Calculated properties

| Formula | Case | Method | Remark | Result |
|---|---|---|---|---|
| TiN(111) with a mixed O/OH termination (O:OH = 2:1) filling all sites of the next N layer | Mo atom (bonded to H and 5 Cl, and to Ti of the surface) of intact adsorbed MoCl5, coverage 1.08 per nm² | PBEsol ΔSCF on r2SCAN+rVV10 geometries | not checked against measurements; an idealized termination; may be in another magnetic state; a bond of the surface opens; less sure for a transition metal in a compound | Mo 3d5/2 chemical shift ΔEB referenced to Mo with 6 C neighbours in hexacarbonylmolybdenum vapour after adding the work function of the surface without the adsorbate -3.08 eV |
| monoclinic HfO2(-111) hydroxylated to 2.3 bridged and 2.3 terminal OH groups/nm² | Mo atom (in C5MoO5; bonded to 5 C, and to O of the surface) of the adsorbed product of the step Mo(CO)6 → Mo(CO)5* + CO, coverage 0.76 per nm² | PBEsol ΔSCF on r2SCAN+rVV10 geometries | not checked against measurements; the product may have lower forms; less sure for a transition metal in a compound | core-level Mo 3d5/2 binding-energy shift (relative to Mo bonded to 6 C in gaseous hexacarbonylmolybdenum) -1.33 eV |